DFT results

hexagonal ZnNi in P-6m2
functional: LDA
density: 9.155 g/cm³
average distance from each atom to its closest neighbor: 2.468 angstrom
a: 2.565 angstrom
lattice parameter c: 3.950 angstrom
mean distance between the zinc site and the 12 closest atoms: 2.517 angstrom

tetragonal Au2BaSe2 in I4/mmm
functional: PBE
density: 9.202 g/cm³
average distance from each atom to its closest neighbor: 2.934 angstrom
a: 4.231 angstrom
lattice parameter c: 13.89 angstrom
mean distance between the gold site and the 4 closest atoms: 2.818 angstrom